Simulation summary

V_Ga near the interface of SiO2 on the polar faces of GaN, in the GaN, 3.3 Å away from interface 1 with SiO2, gallium face (0001) by HSE06 (remark: one site in one model; the defect moves or rebonds away from this site; this method missed its lab check) → energy of the +3/+2 transition level relative to the valence-band edge of GaN 0.79 eV, energy of the +3/0 transition level relative to the valence-band edge of GaN 0.81 eV, energy of the +2/0 transition level relative to the valence-band edge of GaN 0.82 eV
an N dangling bond (backed by two Si) near the interface of Si3N4 on the polar faces of GaN, 2.7 Å into the amorphous Si3N4 from interface 1, the Ga face, (0001), of GaN against Si3N4 by HSE06 (remark: one site in one model; the glass itself may hold the carrier; the carrier is trapped on other atoms nearby; this method missed its lab check) → energy of the +1/0 transition level relative to the valence-band edge of GaN 0.67 eV
a Ga vacancy near the interface of HfO2 on GaN(0001), 1.6 Å into the GaN from interface 2, the N face, (000-1), of GaN against HfO2, at a site bonded to 4 N by TASK (remark: one site in one model; includes a wider rearrangement of the stack; not converged with the cell's size; the same calculation in HSE06 missed its lab check) → energy of the +2/+1 transition level relative to the valence-band edge of GaN 1.17 eV, energy of the +1/0 transition level relative to the valence-band edge of GaN 1.56 eV, energy of the 0/-1 transition level relative to the valence-band edge of GaN 1.92 eV, energy of the -1/-3 transition level relative to the valence-band edge of GaN 1.80 eV
Se_N at an interfacial N dangling bond with three Ga back-bonds in Al2SiO5/GaN(0001), in the GaN, 1.2 Å away from interface 2 with Al2SiO5, nitrogen face (000-1) by HSE06 (remark: one site in one model; a metastable level; includes a wider rearrangement of the stack; the carrier is trapped on other atoms nearby; this method missed its lab check) → energy of the +1/0 transition level relative to the valence-band edge of GaN 0.80 eV
•N≡Ga3 dangling bond with an added F, near the interface of Al2O3 on GaN(0001), in the GaN, 1.3 Å away from interface 2 with Al2O3, nitrogen face (000-1) by HISS (remark: one site in one model; a lower structure may be missing; the passivant doesn't stay bonded at the defect; the defect moves or rebonds away from this site; its depth differs with its charge; the same calculation in HSE06 missed its lab check) → energy of the -1/-2 transition level relative to the valence-band edge of GaN 2.47 eV